Calculated properties

According to r²SCAN on r²SCAN+rVV10 geometries, intact adsorbed HfF4 on β-Si3N4(0001) with 6.0 F and 6.0 NH per nm² (adsorption density 0.67 nm⁻²) has a vacuum level (VL) shift due to the adsorbate, referenced to the adsorbate-free surface of 0.44 eV.
According to HSE06 on r²SCAN geometries, an O atom (bonded to 4 In; 3.02 Å from the defect) at an O vacancy (charge +2; the missing O was bonded to 3 In and 1 Zn; nearest metals In at 2.3 Å, In at 2.3 Å, In at 2.6 Å, Zn at 2.7 Å and In at 3.3 Å) in amorphous oxide of In and Zn in the atomic ratio 2:1 (remark: such values missed their lab check; a learned potential made the glass; includes a lasting rearrangement of the glass) has an oxygen-17 quadrupolar coupling C_Q of 4.02 MHz.
According to HSE06 hybrid DFT, C replacing O near the interface of an amorphous HfO2 layer on amorphous In3GaZn2O8 (at a depth of 6.4 Å in amorphous In3GaZn2O8 from interface 2) (remark: one site in one model; one charge is only metastable; includes a wider rearrangement of the stack; this method missed its lab check) has an E_t − E_v (+6/+5), a-In3GaZn2O8 of 4.13 eV.
At the r²SCAN with a full core hole level, an O atom (neighbours Ga at 1.82 Å (which has 4 O), In at 2.06 Å (5 O), Zn at 2.11 Å (5 O)) in amorphous mixed oxide of indium, gallium and zinc in the atomic proportions 4:2:3 (pristine, quenched model 6, 1 eV broadening, energies calibrated against the measured ZnO peak) (remark: such values missed their lab check; a learned potential made the glass) shows an O K-edge absorption onset at a cross section of 0.25 Mb of 531.35 eV, an absorption-weighted mean photon energy ⟨E⟩ at the O K edge from 528 to 548 eV of 538.61 eV, an O K-edge XAS peak position (1st of 4 peaks) of 533.6 eV, a hν at the 2nd of 4 O K-edge absorption maxima of 535.5 eV, an O K-edge XANES peak position (peak 3 of 4) of 537.8 eV and an E_peak (O K-edge XAS, peak 4 of 4) of 545.7 eV.
At the HSE06 at r²SCAN's lattice level, beryllium substituting for gallium next to the arsenic vacancy in CuAu-type In0.5Ga0.5As (layer-by-layer In/Ga ordering on (001) in place of the nearly random real alloy, charge q = 0, Cs-symmetric) shows an average Be–As bond length (3 bonds of the defect Be, 64-site supercell, single k-point) of 2.235 Å.
At the r²SCAN-D4/SMD//B3LYP-D4 level, the aqueous cleavage of the Si-O bond of Si(OH)3-OAs(OH)2 (a cluster model of arsenic-doped oxide) by HF2⁻ with NH4⁺ (3 further explicit waters, etchant at 1 mol/L, its parts already together, associative path) (remark: this method missed its lab check; the change with temperature is unreliable) shows a common logarithm of the transition-state theory (TST) rate per bond per second with 1 molar pre-associated etchant at 80 °C of 6.5.
At the r2SCAN meta-GGA level, a near-interface oxygen vacancy in the Al2O3/In-terminated InAs(001) stack (4.5 Å into the amorphous Al2O3 from interface 2, the lower cation-terminated (001) face of InAs against Al2O3, at a site bonded to 3 Al) (remark: one site in one model; includes a wider rearrangement of the stack; a nearby site is lower; a lower state of another sort isn't counted; a lower structure may be missing; the same calculation in HSE06 missed its lab check) shows an effective correlation energy U (negative for negative-U behavior), charge state +1 of -2.21 eV.
According to r2SCAN meta-GGA, boron in an interstitial position in C (space group Fd-3m, #227) (N↑ − N↓ equivalent to 0 μB at q = +1 and 1 μB at q = 0, higher-lying local minimum at q = +1) has a generalised configuration coordinate offset ΔQ between the +1 and 0 charge states of 0.36 amu^½ Å and a maximum ionic displacement between the +1 and 0 charge states of 0.04 Å.
According to HSE06 hybrid DFT, an N vacancy with added 2 H near the interface of SiO2 on the polar faces of GaN (1.3 Å into the GaN from interface 1, the Ga face, (0001), of GaN against SiO2) (remark: one site in one model; a metastable level; this method missed its lab check) has a trap energy E_T − E_V for the 0/-1 transition, with respect to the GaN valence band of 2.32 eV.
According to HSE06-D3(BJ)//r²SCAN+rVV10, the reaction AlCl* + F* + SiCl4(g) → AlCl2* + SiFCl3(g) at a top Al atom (originally bonded to 6 F) on α-AlF3(01-12) at its sixfold-coordinated site (1.92 nm² supercell) (remark: not checked against measurements; a state may be metastable) has a ΔE_uptake of the ligand of 0.37 eV.
At the r²SCAN ΔSCF on r²SCAN+rVV10 geometries level, an N atom (bonded to 2 H and C, and to Si of the surface; donating an H bond to O) of intact adsorbed (3-aminopropyl)triethoxysilane on amorphous SiO2 bearing 4.1 fluorine atoms per square nanometer (adsorption density 0.69 nm⁻²) (remark: its lab check passed, but had no case like this; one small patch, and a learned potential made the glass; the surface is metastable, as it has a lower form) shows a binding energy E_b of the nitrogen 1s level with respect to the vacuum level of the surface without adsorbates (calibrated to one measured line) of 406.26 eV.
At the harmonic transition-state theory on rev-vdW-DF2 level, the reaction cyclo[CH(SiH2)CHCHCHCH]* → cyclo[CH(SiH)CHCHCHCH]* + H* on Si-terminated Mo5Si3(110) (remark: this method missed its lab check on barriers) shows a log10 k_fwd (s⁻¹) at 200 °C of 7.7, a log10 k_fwd (s⁻¹) at 300 °C of 8.7, a log10 k_fwd (s⁻¹) at 400 °C of 9.3 and a 300 °C reverse rate constant per site at unit coverages, log10(k/s⁻¹) of 7.9.
According to r2SCAN meta-GGA, a Zn atom (bonded to 4 O; 3.36 Å from the defect) at an O vacancy holding one H (charge -1; as H on metal; the missing O was bonded to 4 Zn; nearest metals Zn at 1.6 Å, Zn at 1.7 Å, Zn at 1.7 Å, Zn at 2.2 Å and Zn at 3.5 Å) in amorphous oxide of Ga and Zn in the atomic ratio 1:5 (remark: such values missed their lab check; a learned potential made the glass; metals trap two of the electrons, and in HSE06 such forms are almost never as stable as charge +1) has a ⁶⁷Zn quadrupole coupling C_Q (eQV_zz/h) of -14.3 MHz and a quadrupolar asymmetry of 0.53.
According to HISS, interstitial Cl in amorphous In-Ga oxide (In:Ga = 1:1) (mean over sites, Fermi level at the conduction band minimum, against ½Cl2) (remark: a learned potential made the glass; not checked against measurements) has an energy of formation for charge state -1 of -1.08 eV.
According to rev-vdW-DF2, Ti(N(CH3)2)2Cl2 adsorbed on Si-terminated C54-TiSi2(111) precovered with 8.8 Cl per nm² (supercell area of 1.36 nm²) (remark: this method missed its lab check on clean surfaces; the surface itself rearranges; the layer rearranges into a lower form than its reference; the search may have missed a lower arrangement of the layer; may include a further rebuilding of the surface; it binds differently on the clean surface) has a shift in adsorption energy vs. the clean surface (positive if weaker) of 1.18 eV.
According to PBEsol on rescaled r²SCAN geometries, phosphorus in an interstitial position in NiSi (space group Pnma, #62) (another low-energy site, P kicks out an Ni and takes its site, P next to 3 Ni and 4 Si, host Ni displaced off lattice sites, 0.54 Å from the nearest ideal Ni site) (remark: not checked against measurements; the lowest interstitial has a host atom off its site, which may take a high barrier to reach) has a ΔE vs. r2SCAN ground-state site (P coordinated by 5 Ni + 2 Si, one Si relocated to the Ni sublattice, off-site host Ni), excl. ZPE of 0.00 eV.
According to r²SCAN + transition-state theory with a kT/h prefactor, vacant O site near the junction of GeO2 with the (001) surface of Ge (2.1 Å into the amorphous GeO2 from interface 1, total charge +1, reaction: Ge-H-Ge → Ge-Ge + H on a nearby anion) (remark: one path at one site in one model; not checked against measurements) has a log₁₀ of the forward reaction rate (s⁻¹) including zero-point energy at 125 °C of -2.8 and a log₁₀ of the forward reaction rate (s⁻¹) including zero-point energy at 400 °C of 3.8.
According to RPBE//rev-vdW-DF2, the surface reaction AlH(CH3)2F_ads → AlH(CH3)F_ads + CH3_ads at the Al/Ru-terminated (110) surface of RuAl has a forward barrier E_a,fwd, referenced to the adsorbed reactant of 0.23 eV.
At the rev-vdW-DF2 level, bilayer ZnI2 in the CdI2 structure, parallel, AbC BcA stacked (stacking order: bottom → top, anions: uppercase) (remark: not checked against measurements) shows an absolute VBM position (referenced to the vacuum above) of -6.176 eV and a conduction band minimum relative to the top vacuum level of -4.484 eV.
According to RPBE on rescaled r²SCAN geometries, phosphorus in an interstitial position in IrSi (space group Pnma, #62) (alternative low-energy site, P kicks out a host Si atom and occupies its site, coordinated by 6 Ir and 2 Si, 0.06 Å from the nearest ideal Si position, with host Si displaced off-lattice) (remark: not checked against measurements; the lowest interstitial has a host atom off its site, which may take a high barrier to reach) has a relative energy E_rel with respect to the site most favoured by r2SCAN (P with 6 Ir and 2 Si neighbours, host Si pushed off its lattice site, no zero-point correction) of 0.11 eV.
At the HSE06+rVV10 on r²SCAN+rVV10 geometries level, one Re atom on free-standing monolayer 1T-PtSe2 with two Se vacancies, one in each face and as close as they can be (remark: not checked against measurements; may not be converged; a trap on the path costs more to leave) shows an E_b for penetration through the sheet, from the landing site of 0.98 eV.
According to TASK, a Si dangling bond (backed by three N) with added S near the interface of SiO2 on Si3N4 (6.8 Å into the amorphous Si3N4 from interface 1) (remark: one site in one model; one charge is only metastable; the glass itself may hold the carrier; a lower structure may be missing; the passivant also bonds to other atoms; the passivant doesn't stay bonded at the defect; the defect moves or rebonds away from this site; its rebonding leaves an atom further out short of a bond; the same calculation in HSE06 missed its lab check) has an E_t − E_v (+3/+1), a-Si3N4 of -0.38 eV.
At the HSE06-D3(BJ)//r²SCAN+rVV10 level, the reaction Cr* + 3 F* + Sn(acac)2(g) → Cr vacancy + CrF2(acac)(g) + SnF(acac)(g) at a top Cr atom (originally bonded to 5 F) on fivefold-coordinated site on CrF3(01-12) (1.27 nm² supercell) (remark: r2SCAN+rVV10 missed its lab check on which materials etch; includes a rearrangement of the surface) shows an overall energy of reaction per atom etched of 4.95 eV.
According to CCSD(T)//ωB97X-D3(BJ), the gas-phase dissociation SiMe2F(NHSiMe3) → SiMe2(NHSiMe3) + F (remark: not checked against measurements) has a D_0 of 6.97 eV.